Simulation summary

Y7O6F9 (Aem2) by DFT-HSE06 -> calculated minimum vertical gap between the valence and conduction bands 5.73 eV
ZnTiN2 (zinc titanium nitride) (I-42d) by DFT-r2SCAN -> average volume per atom 12 Å³ per atom